First-principles data

formula  space group  theory  remark  ΔE_mix vs. Imm2 InGa₂N₂As and Imm2 InGa₂N₂Sb [meV atom⁻¹]
In₂Ga₄N₄SbAs  No. 5  PBEsol  doubtful: the cell and its end members may not have kept one structure  11.97